First-principles data

Formula; Case; Method; ⁶⁹Ga quadrupole coupling constant [MHz]; Atomic spin population (Voronoi partitioning) [electrons]
gallium(III) nitride; V_Ga–Sc_Ga center, charge 0, spin 3/2, about Cs symmetry, nucleus: Ga with 4 N at 1.92 to 1.95 Å, 1.92 Å from the atom with the most spin, mean of 2 alike; r2SCAN on HSE06 geometries; 9.88; -0.006